YCu₂Au₄ (#139) / r²SCAN / plasma frequency: 5.00 eV / rms Fermi velocity: 6.14 ×10⁵ m/s / resistivity times mean free path: 13.3 ×10⁻¹⁶ Ω m² / lowest plasma frequency: 4.83 eV / highest plasma frequency: 5.08 eV / resistivity times mean free path along best axis: 13.0 ×10⁻¹⁶ Ω m²
MnFeCo₂ (#123) / r²SCAN / plasma frequency: 4.48 eV / rms Fermi velocity: 5.36 ×10⁵ m/s / resistivity times mean free path: 14.9 ×10⁻¹⁶ Ω m² / lowest plasma frequency: 4.42 eV / highest plasma frequency: 4.60 eV / resistivity times mean free path along best axis: 13.8 ×10⁻¹⁶ Ω m²
Ti₃NbFe₈ (#160) / r²SCAN / plasma frequency: 3.40 eV / rms Fermi velocity: 3.00 ×10⁵ m/s / resistivity times mean free path: 13.8 ×10⁻¹⁶ Ω m² / lowest plasma frequency: 3.21 eV / highest plasma frequency: 3.48 eV / resistivity times mean free path along best axis: 13.0 ×10⁻¹⁶ Ω m²
YTa₂CrC₄ (#63) / r²SCAN / plasma frequency: 3.13 eV / rms Fermi velocity: 4.29 ×10⁵ m/s / resistivity times mean free path: 23.6 ×10⁻¹⁶ Ω m² / lowest plasma frequency: 1.95 eV / highest plasma frequency: 3.95 eV / resistivity times mean free path along best axis: 14.8 ×10⁻¹⁶ Ω m²
TaMoPt₂ (#139) / r²SCAN / plasma frequency: 5.04 eV / rms Fermi velocity: 4.65 ×10⁵ m/s / resistivity times mean free path: 10.8 ×10⁻¹⁶ Ω m² / lowest plasma frequency: 5.00 eV / highest plasma frequency: 5.11 eV / resistivity times mean free path along best axis: 10.3 ×10⁻¹⁶ Ω m²
ScCo₂Zn₄ (#139) / r²SCAN / plasma frequency: 2.38 eV / rms Fermi velocity: 2.61 ×10⁵ m/s / resistivity times mean free path: 25.0 ×10⁻¹⁶ Ω m² / lowest plasma frequency: 1.78 eV / highest plasma frequency: 2.62 eV / resistivity times mean free path along best axis: 21.2 ×10⁻¹⁶ Ω m²
ScCoAl₂ (#63) / r²SCAN / plasma frequency: 4.03 eV / rms Fermi velocity: 3.81 ×10⁵ m/s / resistivity times mean free path: 12.1 ×10⁻¹⁶ Ω m² / lowest plasma frequency: 3.63 eV / highest plasma frequency: 4.35 eV / resistivity times mean free path along best axis: 10.9 ×10⁻¹⁶ Ω m²
ScHfZrIn (#129) / r²SCAN / plasma frequency: 2.11 eV / rms Fermi velocity: 2.11 ×10⁵ m/s / resistivity times mean free path: 25.3 ×10⁻¹⁶ Ω m² / lowest plasma frequency: 1.92 eV / highest plasma frequency: 2.20 eV / resistivity times mean free path along best axis: 23.6 ×10⁻¹⁶ Ω m²
Co₂Ni₅Cu (#71) / r²SCAN / plasma frequency: 5.55 eV / rms Fermi velocity: 3.83 ×10⁵ m/s / resistivity times mean free path: 8.96 ×10⁻¹⁶ Ω m² / lowest plasma frequency: 4.94 eV / highest plasma frequency: 6.56 eV / resistivity times mean free path along best axis: 5.60 ×10⁻¹⁶ Ω m²
SrTiIr (#129) / r²SCAN / plasma frequency: 2.58 eV / rms Fermi velocity: 2.41 ×10⁵ m/s / resistivity times mean free path: 20.1 ×10⁻¹⁶ Ω m² / lowest plasma frequency: 1.34 eV / highest plasma frequency: 3.02 eV / resistivity times mean free path along best axis: 15.2 ×10⁻¹⁶ Ω m²
Ti2NbMo2 (R-3m) / r²SCAN / plasma frequency: 3.98 eV / rms Fermi velocity: 3.11 ×10⁵ m/s / resistivity times mean free path: 10.5 ×10⁻¹⁶ Ω m² / lowest plasma frequency: 3.87 eV / highest plasma frequency: 4.18 eV / resistivity times mean free path along best axis: 10.1 ×10⁻¹⁶ Ω m²
HfZr₃Sb₄ (#156) / r²SCAN / plasma frequency: 2.48 eV / rms Fermi velocity: 3.81 ×10⁵ m/s / resistivity times mean free path: 32.2 ×10⁻¹⁶ Ω m² / lowest plasma frequency: 2.02 eV / highest plasma frequency: 2.68 eV / resistivity times mean free path along best axis: 28.5 ×10⁻¹⁶ Ω m²
ScHf₅ (#8) / r²SCAN / plasma frequency: 3.39 eV / rms Fermi velocity: 3.90 ×10⁵ m/s / resistivity times mean free path: 17.5 ×10⁻¹⁶ Ω m² / lowest plasma frequency: 3.09 eV / highest plasma frequency: 3.77 eV / resistivity times mean free path along best axis: 14.6 ×10⁻¹⁶ Ω m²
ScNi₆Ge₄ (#187) / r²SCAN / plasma frequency: 2.83 eV / rms Fermi velocity: 2.66 ×10⁵ m/s / resistivity times mean free path: 20.1 ×10⁻¹⁶ Ω m² / lowest plasma frequency: 2.70 eV / highest plasma frequency: 3.09 eV / resistivity times mean free path along best axis: 16.2 ×10⁻¹⁶ Ω m²
Ba₂CaCu₂MoO₈ (#123) / r²SCAN+U / plasma frequency: 2.16 eV / rms Fermi velocity: 4.70 ×10⁵ m/s / resistivity times mean free path: 52.7 ×10⁻¹⁶ Ω m² / lowest plasma frequency: 0.02 eV / highest plasma frequency: 2.65 eV / resistivity times mean free path along best axis: 35.1 ×10⁻¹⁶ Ω m²
Li4Rh2TlIn (P-4m2) / r²SCAN / plasma frequency: 5.86 eV / rms Fermi velocity: 7.73 ×10⁵ m/s / resistivity times mean free path: 11.4 ×10⁻¹⁶ Ω m² / lowest plasma frequency: 5.79 eV / highest plasma frequency: 5.89 eV / resistivity times mean free path along best axis: 11.2 ×10⁻¹⁶ Ω m²